Computed values

r2SCAN+rVV10 gives Nb2WSeS5 [Cm] an elastic constant C44 of 11.4 GPa, an elastic constant C55 of 12.8 GPa, an elastic constant C66 of 71.7 GPa, an elastic constant C15 of -3.3 GPa, an elastic constant C25 of 3.3 GPa and an elastic constant C35 of -0.6 GPa. r2SCAN+rVV10 predicts that CuCd₂GaSe₄ (copper cadmium gallium selenide) [I4̄2m, #121] has an elastic constant C11 of 76.4 GPa, an elastic constant C12 of 52.3 GPa, an elastic constant C13 of 54.3 GPa, an elastic constant C33 of 82.9 GPa, an elastic constant C44 of 27.1 GPa and an elastic constant C66 of 30.7 GPa. r2SCAN meta-GGA predicts that Rh3Zn2In2 [C2/m] has an elastic constant C46 of 12.2 GPa. r2SCAN meta-GGA gives Ti₃CAs [Cmcm, #63] an elastic constant C44 of 106 GPa, an elastic constant C55 of 133 GPa and an elastic constant C66 of 146 GPa. r2SCAN+rVV10 predicts that TlHoTe₂ (thallium holmium telluride) [R3̄m, #166] has an elastic constant C11 of 66.6 GPa, an elastic constant C12 of 17.6 GPa, an elastic constant C13 of 25.8 GPa, an elastic constant C33 of 60.2 GPa, an elastic constant C44 of 30.3 GPa and an elastic constant C14 of 13.1 GPa. r2SCAN meta-GGA gives MnAgZn6 [P4/mmm] an elastic constant C11 of 145 GPa, an elastic constant C12 of 56.8 GPa, an elastic constant C13 of 93.2 GPa, an elastic constant C33 of 111 GPa, an elastic constant C44 of 58.9 GPa and an elastic constant C66 of 39.5 GPa. r2SCAN meta-GGA gives CsCr5S8 [C2/m] an elastic constant C44 of 42.8 GPa, an elastic constant C55 of 30.8 GPa, an elastic constant C66 of 44.2 GPa, an elastic constant C15 of 0.3 GPa, an elastic constant C25 of 7.3 GPa and an elastic constant C35 of 16.1 GPa. r2SCAN meta-GGA gives intermetallic Mg₃Rh₃Zn [Cmmm, #65] an elastic constant C44 of 51.1 GPa, an elastic constant C55 of 57.9 GPa and an elastic constant C66 of 41.1 GPa.